Task: estimate the DFT (PBEsol) result for interstitial Cl at the 1/2⟨110⟩ edge dislocation in Ag (space group Fm-3m) (Burgers vector 1/2⟨110⟩, line along ⟨112⟩, glide plane (111), one defect per 9.9 Å of line).
Answer: distance from Cl to its nearest atom (at the core) 2.50 Å, Löwdin charge of Cl (at the core) -0.43 e, distance of its best site from the core's centre 1.4 Å and excess Voronoi volume of its best site in the clean core 2.8 %